PaLaN₂Se (P2/m)
functional: r²SCAN+rVV10
formation energy per atom: -2.09 eV/atom

Tl₂Se₃Cl₂ (C2)
functional: G0W0 with spin-orbit coupling
calculated band-gap energy: 2.81 eV